Ge3SnSiC3 in Cm, #8 / r2SCAN meta-GGA / density 5.622 g/cm³ / mean distance to the nearest neighbour 2.023 Å / mean distance from Si to its 3 nearest neighbours 1.925 Å / mean distance from Sn to its 3 nearest neighbours 2.226 Å
MoRu3Al2 in P4/mmm, #123, (110)-oriented surface, 8.4 Å thick film / vdW-DF3-opt2 (remark: doubtful: it includes the strain energy of another functional's geometry) / surface energy 2.7 J/m2
PtPd3Ni4Si8 in Pm, #6, Al-on-Ni substitution (AlNi) (10-fold site), site fraction 1/8 / r2SCAN meta-GGA / density of states within about 0.4 eV of the Fermi level 0.291 states/eV per atom
orthorhombic CaTiO3 in Pnma, Bi substituting for Ca, 25% Bi / HSE06 hybrid DFT (remark: doubtful) / computed widest gap near the Fermi level 3.071 eV / net spin moment of the cell 1 μB; vs lab value: undoped CaTiO3 (perovskite, Pnma): band gap = 3.49 eV (commercial sample)
PbHg3Se4 in Pmn21, #31 / SevenNet-0+D3(BJ) (machine-learned potential) / highest zone-centre vibration of the computed cell 165.0 cm⁻¹
Ti5Pt5Ge3Si2 in R3m, #160, Au-on-Pt substitution (AuPt) (site 2 of 5), with 20% gold / TASK / net spin moment of the cell 1 μB / largest spin moment on one atom 0.935 μB
Y3PtAl3Si2 in P-62m, #189 / DFT-LDA / density of states within about 0.2 eV of the Fermi level 0.398 states/eV per atom
La2TaN3O in Immm, #71, neutral Ta vacancy defect (VTa), 35-atom supercell / r2SCAN meta-GGA / mean outward shift of the defect site's first shell of neighbours 0.099 Å / largest shift of a host atom 0.224 Å
Sr2OsH6 in Fm-3m, #225, neutral Os vacancy defect (VOs), 72-atom supercell / r2SCAN meta-GGA / net spin moment of the cell 2 μB / largest spin moment on one atom 0.154 μB
Zr2MoSi6 in C222, #21, (001)-oriented surface, 6.7 Å thick film / HISS+SOC / computed band gap 0.0 eV
MgCdSSe in P3m1, Sb substituting for S (site 3 of 3), 1 in 9 / HSE06 hybrid DFT / lattice constant a 4.243 Å / lattice constant c 20.39 Å / mean distance from the doped site to its 4 nearest neighbours 2.816 Å / change in volume per atom 2.294 %
AlB2-type BaGa2 / TM (remark: doubtful: it includes the strain energy of another functional's geometry) / formation energy -0.5 eV/atom